First-principles data

Q: What does DFT (PBEsol) give for the band of the antisymmetric Si-H stretch of SiH3 bonded to Ge (one mode per cell) at the reacting site after the step SiH4(g) → SiH3* + H* (at two bonded surface atoms (bare Ge and bare Ge)) on otherwise H-saturated Si(110) surface (1.3 nm² cell) (remark: the product may have lower forms)?
A: The harmonic normal-mode frequency is 2161 cm-1.

Q: What does DFT (PBEsol) give for the band of the Si-O stretch of OH bonded to Hf and Si (mixed with the motion of the slab's own bonds; one mode per cell) at the reacting site after the step Hf-O-H* + SiH3(NiPr2) → Hf-O-SiH3* + HNiPr2 (earlier: HfCl4 binds at O-H and loses Cl as HCl, then H2O replaces the grafted group's Cl with OH, releasing HCl (three times)) on alpha-cristobalite SiO$_2$ (101) surface carrying 4.9 × 10¹⁴ single silanols/cm² (1.6 nm² cell) (remark: such values missed their lab check in r2SCAN+rVV10; the product may have lower forms)?
A: The harmonic normal-mode frequency is 823 cm-1.